DFT results

- hafnium carbide HfC (No. 225), Fe diffusion via vacancies, on C's site, paired with a vacancy of C: RPBE on r2SCAN geometries (remark: not checked against measurements; activation energies built on it missed their lab check) barrier to long-range 3D migration 2.34 eV, E_saddle,max (solute hops) − E_min (solute–vacancy pair) 0.40 eV
- Ru-Al compound Ru2Al3 (No. 139), Mo diffusion via vacancies, on Al's site, paired with a vacancy of Al: RPBE on r2SCAN geometries (remark: not checked against measurements; activation energies built on it missed their lab check) in-plane migration barrier, (001) plane 0.94 eV, upper bound on the barrier to 3D long-range migration, Em 3.45 eV, E_saddle,max (solute hops) − E_min (solute–vacancy pair) 0.94 eV
- rock-salt CTa (No. 225), migration of the Nb_Ta–Vac_Ta pair, path: the lowest for long-range travel: r2SCAN meta-GGA (remark: not checked against measurements) diffusion barrier 5.36 eV
- diffusion of the pair of substitutional Mo and a vacancy on Si sites along the (011) twin boundary in MnP-type NiSi: RPBE (remark: not checked against measurements; a path might leave an antisite behind) migration energy barrier in the [100] direction 1.56 eV, migration energy barrier in the [01-1] direction 1.47 eV, excess migration barrier over bulk for the easiest direction 0.19 eV, migration barrier in the easiest direction minus the bulk's, plus the segregation energy -0.34 eV
- titanium carbide TiC (No. 225), migration of the Na interstitial: RPBE on r2SCAN geometries (remark: not checked against measurements) barrier to long-range 3D migration 3.31 eV, dissolution energy of Na at the rate-limiting saddle point (reference: bulk sodium) 10.38 eV, energy of the true interstitial relative to the lowest-energy configuration, in which it occupies a host site 2.74 eV, direct interstitial hopping barrier (no intermediate substitutional configuration) 0.69 eV
- cubic O3Y2, migration of the Zr_Y–Vac_Y pair, path: the lowest for long-range travel, charge -2: r2SCAN meta-GGA (remark: not checked against measurements) diffusion barrier 3.38 eV
- periclase (MgO), migration of the S interstitial, path: the lowest for long-range travel within one plane, charge +2: GGA-PBEsol (remark: not checked against measurements) diffusion barrier 0.25 eV
- diffusion of the interstitial O along the metastable form of the Σ5 (310)[001] symmetric tilt grain boundary in θ-CuAl2: GGA-PBEsol (remark: not checked against measurements; metastable, as the host can rebuild around the defect) migration energy barrier in the [001] direction 0.75 eV, migration energy barrier in the [1-30] direction 1.93 eV, excess migration barrier over bulk for the easiest direction -0.43 eV, migration barrier in the easiest direction minus the bulk's, plus the segregation energy -0.69 eV
- wurtzite BeO, migration of the N_O–Vac_O pair, path: the lowest for long-range travel within one plane, charge -1: GGA-PBEsol (remark: not checked against measurements) diffusion barrier 4.74 eV
- Ti-Al compound TiAl3 (No. 139), Ru diffusion via vacancies, starting from Ru on Al's site and a vacancy of Al, whose lowest pair has Ru moved to Ti's site: PBEsol on r2SCAN geometries (remark: not checked against measurements; an upper bound; activation energies built on it missed their lab check) in-plane migration barrier, (001) plane 1.51 eV, upper bound on the barrier to 3D long-range migration, Em 2.12 eV, E_saddle,max (solute hops) − E_min (solute–vacancy pair) 1.44 eV
- diffusion of the pair of substitutional As and a vacancy on Si sites along the (131) twin boundary in C54 TiSi2, with a the shortest axis and c the longest: r2SCAN meta-GGA (remark: not checked against measurements) migration energy barrier in the [10-1] direction 1.69 eV, in-plane diffusion barrier ⊥ [10-1] 1.83 eV, excess migration barrier over bulk for the easiest direction 0.99 eV, migration barrier in the easiest direction minus the bulk's, plus the segregation energy -0.31 eV
- fcc Ag, migration of the Sn_Ag–Vac_Ag pair, path: the lowest for long-range travel: r2SCAN meta-GGA diffusion barrier 0.66 eV
- tantalum nitride Ta2N (No. 162), migration of the Os interstitial: RPBE on r2SCAN geometries (remark: not checked against measurements) in-plane migration barrier, (001) plane 2.13 eV, barrier to long-range 3D migration 2.62 eV, dissolution energy of Os at the rate-limiting saddle point (reference: bulk osmium) 8.17 eV
- Ti3SiC2 (P63/mmc), Sb migration by the vacancy mechanism, on Si's site, paired with a vacancy of Si: optB86b-vdW on r2SCAN geometries (remark: not checked against measurements; activation energies built on it missed their lab check) in-plane migration barrier, (001) plane 0.78 eV, E_saddle,max (solute hops) − E_min (solute–vacancy pair) 0.78 eV
- tantalum carbide Ta2C (No. 164), In diffusion via vacancies, on Ta's site, paired with a vacancy of Ta: PBEsol on r2SCAN geometries (remark: not checked against measurements; activation energies built on it missed their lab check) in-plane migration barrier, (001) plane 4.01 eV, upper bound on the barrier to 3D long-range migration, Em 6.21 eV, E_saddle,max (solute hops) − E_min (solute–vacancy pair) 1.93 eV
- diffusion of the O interstitial or interstitialcy in bulk WC-type TaN: RPBE (remark: not checked against measurements) migration barrier Em 3.76 eV
- Ta2AlC (P63/mmc), Pd migration by the interstitial mechanism: r2SCAN meta-GGA (remark: not checked against measurements) in-plane migration barrier, (001) plane 0.67 eV, dissolution energy of Pd at the rate-limiting saddle point (reference: bulk palladium) 0.97 eV
- cubic BN, migration of the K interstitial, path: the lowest for long-range travel, charge +1: HSE06 hybrid DFT (remark: not checked against measurements) diffusion barrier 1.56 eV
- TiSi (Pnma), Os migration by the interstitial mechanism, axes b < c < a: optB86b-vdW on r2SCAN geometries (remark: not checked against measurements) diffusion barrier along [010] 1.30 eV, barrier to long-range 3D migration 1.56 eV, dissolution energy of Os at the rate-limiting saddle point (reference: bulk osmium) 5.51 eV
- niobium silicide NbSi2 (No. 180), migration of the Fe interstitial: PBEsol on r2SCAN geometries (remark: not checked against measurements) diffusion barrier along [001] 2.33 eV, barrier to long-range 3D migration 2.52 eV, dissolution energy of Fe at the rate-limiting saddle point (reference: bulk iron) 3.71 eV
- iridium oxide IrO2 (No. 136), Ag diffusion via vacancies, on Ir's site, paired with a vacancy of Ir: optB86b-vdW on r2SCAN geometries (remark: not checked against measurements; a structure wasn't relaxed in its final electronic state; activation energies built on it missed their lab check) diffusion barrier along [001] 4.39 eV, upper bound on the barrier to 3D long-range migration, Em 4.57 eV, E_saddle,max (solute hops) − E_min (solute–vacancy pair) 4.39 eV
- molybdenum nitride MoN (No. 62), migration of the Zn interstitial, axes b < c < a: r2SCAN meta-GGA (remark: not checked against measurements; the perfect host can distort, which makes this less sure) diffusion barrier along [010] 1.58 eV, in-plane migration barrier, (100) plane 1.72 eV, barrier to long-range 3D migration 1.97 eV, dissolution energy of Zn at the rate-limiting saddle point (reference: bulk zinc) 9.36 eV
- titanium aluminum carbide Ti2AlC (No. 194), migration of the Sb interstitial: RPBE on r2SCAN geometries (remark: not checked against measurements) in-plane migration barrier, (001) plane 1.33 eV, upper bound on the barrier to 3D long-range migration, Em 8.70 eV, dissolution energy of Sb at the rate-limiting saddle point (reference: bulk antimony) 1.53 eV
- diffusion of the pair of substitutional As and a vacancy on Si sites along the Σ5 (001) twist grain boundary in diamond-cubic Si, charge 0: GGA-PBEsol (remark: not checked against measurements) migration energy barrier in the [-130] direction 1.96 eV